Simulation summary

| formula | space group | system | functional | remark | result |
|---|---|---|---|---|---|
| Al3 Cu2 | R-3m | substitutional Au impurity at the Cu site, 25% Au | DFT (PBE) | doubtful | c 31.01 angstrom |
| MgAgAs-type LuAuSn | - | (110) face, 9.4 Å film | DFT (PBE) | - | work function φ 3.94 eV |